First-principles data

scalar-relativistic Hartree-Fock run on an isolated pair of neutral Cu and Hg atoms, lowest electronic state found, head-on collision, by centre-of-mass energy (remark: not checked against measurements) finished: classical turning point at 1 eV = 2.266 Å, classical turning point at 3 eV = 1.978 Å, classical turning point at 10 eV = 1.688 Å, classical turning point at 30 eV = 1.429 Å, classical turning point at 100 eV = 1.148 Å, classical turning point at 300 eV = 0.898 Å
scalar-relativistic ωB97M-V run on an isolated pair of neutral Ni and Os atoms, lowest electronic state found, head-on collision, by centre-of-mass energy (remark: not checked against measurements) finished: classical turning point at 300 eV = 0.857 Å, classical turning point at 1000 eV = 0.649 Å, classical turning point at 3000 eV = 0.4754 Å
scalar-relativistic Hartree-Fock run on an isolated pair of neutral Ni and W atoms, lowest electronic state found, head-on collision, by centre-of-mass energy (remark: not checked against measurements; lacks spin-orbit coupling, which matters here) finished: classical turning point at 10 eV = 1.675 Å, classical turning point at 30 eV = 1.340 Å, classical turning point at 100 eV = 1.069 Å
scalar-relativistic r²SCAN run on isolated neutral Br–Sb atom pair, collision: head-on, energy: CM frame, electronic state: lowest found (remark: not checked against measurements) finished: classical turning point at 1 eV = 1.949 Å, classical turning point at 3 eV = 1.870 Å, classical turning point at 10 eV = 1.701 Å, classical turning point at 30 eV = 1.476 Å, classical turning point at 100 eV = 1.180 Å, classical turning point at 300 eV = 0.923 Å
scalar-relativistic PBE0 run on isolated neutral Si–Cr atom pair, collision: head-on, energy: CM frame, electronic state: lowest found (remark: not checked against measurements) finished: classical turning point at 1 eV = 1.743 Å, classical turning point at 3 eV = 1.616 Å, classical turning point at 10 eV = 1.397 Å, classical turning point at 30 eV = 1.161 Å, classical turning point at 100 eV = 0.908 Å, classical turning point at 300 eV = 0.674 Å
scalar-relativistic MP2 run on isolated neutral Zr–Te atom pair, collision: head-on, energy: CM frame, electronic state: lowest found (remark: not checked against measurements) finished: classical turning point at 1 eV = 1.962 Å, classical turning point at 3 eV = 1.902 Å, classical turning point at 10 eV = 1.760 Å, classical turning point at 30 eV = 1.543 Å, classical turning point at 100 eV = 1.237 Å, classical turning point at 300 eV = 0.957 Å
scalar-relativistic ωB97M-V run on isolated neutral P–Sb atom pair, collision: head-on, energy: CM frame, electronic state: lowest found (remark: not checked against measurements) finished: classical turning point at 1000 eV = 0.565 Å
scalar-relativistic Hartree-Fock run on an isolated pair of neutral Co and Te atoms, lowest electronic state found, head-on collision, by centre-of-mass energy (remark: not checked against measurements) finished: classical turning point at 1000 eV = 0.623 Å, classical turning point at 3000 eV = 0.4485 Å
scalar-relativistic CCSD(T) run on isolated neutral Nb–Ru atom pair, collision: head-on, energy: CM frame, electronic state: lowest found (remark: not checked against measurements) finished: classical turning point at 1 eV = 1.588 Å, classical turning point at 3 eV = 1.549 Å, classical turning point at 10 eV = 1.457 Å, classical turning point at 30 eV = 1.313 Å, classical turning point at 100 eV = 1.107 Å, classical turning point at 300 eV = 0.902 Å
scalar-relativistic ωB97M-V run on an isolated pair of neutral P and Ba atoms, lowest electronic state found, head-on collision, by centre-of-mass energy (remark: not checked against measurements) finished: classical turning point at 1 eV = 2.001 Å, classical turning point at 3 eV = 1.886 Å, classical turning point at 10 eV = 1.675 Å, classical turning point at 30 eV = 1.430 Å, classical turning point at 100 eV = 1.129 Å, classical turning point at 300 eV = 0.832 Å
scalar-relativistic ωB97M-V run on isolated neutral Mg–V atom pair, collision: head-on, energy: CM frame, electronic state: lowest found (remark: not checked against measurements) finished: classical turning point at 1000 eV = 0.4208 Å, classical turning point at 3000 eV = 0.2682 Å
scalar-relativistic LDA run on isolated neutral Li–Fe atom pair, collision: head-on, energy: CM frame, electronic state: lowest found (remark: not checked against measurements) finished: classical turning point at 1 eV = 1.418 Å, classical turning point at 3 eV = 1.251 Å, classical turning point at 10 eV = 1.025 Å, classical turning point at 30 eV = 0.823 Å, classical turning point at 100 eV = 0.604 Å, classical turning point at 300 eV = 0.4149 Å
scalar-relativistic PBE0 run on an isolated pair of neutral Sb and W atoms, lowest electronic state found, head-on collision, by centre-of-mass energy (remark: not checked against measurements) finished: classical turning point at 300 eV = 0.993 Å, classical turning point at 1000 eV = 0.744 Å, classical turning point at 3000 eV = 0.549 Å
scalar-relativistic CCSD(T) run on isolated neutral W–Tl atom pair, collision: head-on, energy: CM frame, electronic state: lowest found (remark: not checked against measurements) finished: classical turning point at 300 eV = 1.027 Å
scalar-relativistic MP2 run on an isolated pair of neutral V and Y atoms, lowest electronic state found, head-on collision, by centre-of-mass energy (remark: not checked against measurements; far from CCSD(T), as second order isn't enough) finished: classical turning point at 3 eV = 1.592 Å, classical turning point at 10 eV = 1.449 Å, classical turning point at 30 eV = 1.267 Å
scalar-relativistic Hartree-Fock run on isolated neutral As–Ag atom pair, collision: head-on, energy: CM frame, electronic state: lowest found (remark: not checked against measurements) finished: classical turning point at 1000 eV = 0.639 Å, classical turning point at 3000 eV = 0.4603 Å
scalar-relativistic LDA run on isolated neutral V–Cs atom pair, collision: head-on, energy: CM frame, electronic state: lowest found (remark: not checked against measurements) finished: classical turning point at 1000 eV = 0.615 Å, classical turning point at 3000 eV = 0.4361 Å
scalar-relativistic LDA run on isolated neutral Zn–Hf atom pair, collision: head-on, energy: CM frame, electronic state: lowest found (remark: not checked against measurements) finished: classical turning point at 300 eV = 0.864 Å, classical turning point at 1000 eV = 0.651 Å, classical turning point at 3000 eV = 0.4759 Å
scalar-relativistic MP2 run on isolated neutral Cs–Os atom pair, collision: head-on, energy: CM frame, electronic state: lowest found (remark: not checked against measurements) finished: classical turning point at 1000 eV = 0.767 Å, classical turning point at 3000 eV = 0.564 Å
scalar-relativistic LDA run on isolated neutral Zn–As atom pair, collision: head-on, energy: CM frame, electronic state: lowest found (remark: not checked against measurements) finished: classical turning point at 1 eV = 1.810 Å, classical turning point at 3 eV = 1.682 Å, classical turning point at 10 eV = 1.479 Å, classical turning point at 30 eV = 1.253 Å, classical turning point at 100 eV = 1.001 Å, classical turning point at 300 eV = 0.795 Å
scalar-relativistic r²SCAN run on isolated neutral Ca–Sc atom pair, collision: head-on, energy: CM frame, electronic state: lowest found (remark: not checked against measurements) finished: classical turning point at 1 eV = 2.121 Å, classical turning point at 3 eV = 1.852 Å, classical turning point at 10 eV = 1.549 Å, classical turning point at 30 eV = 1.270 Å, classical turning point at 100 eV = 0.956 Å, classical turning point at 300 eV = 0.717 Å
scalar-relativistic CCSD(T) run on an isolated pair of neutral Nb and La atoms, lowest electronic state found, head-on collision, by centre-of-mass energy (remark: not checked against measurements) finished: classical turning point at 10 eV = 1.678 Å, classical turning point at 30 eV = 1.489 Å, classical turning point at 100 eV = 1.228 Å, classical turning point at 300 eV = 0.971 Å, classical turning point at 1000 eV = 0.710 Å, classical turning point at 3000 eV = 0.511 Å
scalar-relativistic Hartree-Fock run on Br + Br system (two neutral atoms in free space), collision: head-on, energy: CM frame, electronic state: lowest found (remark: not checked against measurements) finished: classical turning point at 1 eV = 1.935 Å, classical turning point at 3 eV = 1.822 Å, classical turning point at 10 eV = 1.627 Å, classical turning point at 30 eV = 1.399 Å, classical turning point at 100 eV = 1.113 Å, classical turning point at 300 eV = 0.847 Å
scalar-relativistic r²SCAN run on isolated neutral Al–Ge atom pair, collision: head-on, energy: CM frame, electronic state: lowest found (remark: not checked against measurements) finished: classical turning point at 1000 eV = 0.4675 Å, classical turning point at 3000 eV = 0.3106 Å